Calculated properties

amorphous SiO$_2$ surface with an OH density of 4.1 nm⁻², reaction O-H* + O-WCl4* → (O)2WCl3* + HCl (later ligand exchange; following O-H* + WCl5 → O-WCl4* + HCl; the grafted W is bonded to one O and one OH of the surface), surface supercell of 1.45 nm² by transition-state theory on HSE06-D3(BJ)//r2SCAN+rVV10 (remark: r2SCAN+rVV10 missed its lab check on barriers; a higher saddle may lie on the way; a lower path may exist; one patch of a glass that a learned potential made; the products lie above the transition state) -> log10 of k in 1/s for the activated step at a temperature of 100 °C 4.7, log10 of k in 1/s for the activated step at a temperature of 200 °C 6.3, log10 of k in 1/s for the activated step at a temperature of 300 °C 7.4, log10 of k in 1/s for the activated step at a temperature of 400 °C 8.2
Si(111), with one H on each top Si atom, etch step (*Si)SiHF2 + HF(g) + H2O(g) → *SiH + H2O(g) + SiHF3(g) (HF breaking the last Si-Si back bond, with H2O as the proton's relay), 1.15 nm² cell by transition-state theory on r2SCAN+rVV10 (remark: this method missed its lab check on barriers) -> log10 of the surface reaction rate constant in s⁻¹ at 25 °C, from the adsorbed state -5.8, log10 of the surface reaction rate constant in s⁻¹ at 250 °C, from the adsorbed state 1.3, log10 of the surface reaction rate constant in s⁻¹ at 600 °C, from the adsorbed state 5.0
clean Si(001)-(2×1) under +3.0% biaxial strain, reaction Ge (adatom) + Si (top layer) → Ge (top layer) + Si (adatom) (an adatom's exchange into the top layer), surface supercell of 2.51 nm² by transition-state theory on HSE06-D3(BJ)//r2SCAN+rVV10 (remark: not checked against measurements; a bare dimer is flat rather than buckled in some state; on this stretched face a flat dimer may be lower) -> decadic logarithm of the kinetic constant in 1/s from the starting configuration of the reaction path at 400 °C 2.2, decadic logarithm of the kinetic constant in 1/s from the starting configuration of the reaction path at 600 °C 4.7, decadic logarithm of the kinetic constant in 1/s from the starting configuration of the reaction path at 800 °C 6.2, decadic logarithm of the kinetic constant in 1/s from the starting configuration of the reaction path at 1000 °C 7.3